Simulation summary

Compound & Space group & Case & Method & Remark & Result \\
\hline
Sc3Ru2Co & C2/m & - & optB86b-vdW & - & D(E) averaged from about 0.4 eV below to about 0.4 eV above EF 0.864 states/eV per atom \\
Al6PAs3Sb2 & P3m1 & neutral Sb vacancy (site 1 of 2), 48-atom cell & HISS & doubtful & total spin magnetic moment of the cell 0.500 μB; largest atomic spin magnetic moment 0.062 μB \\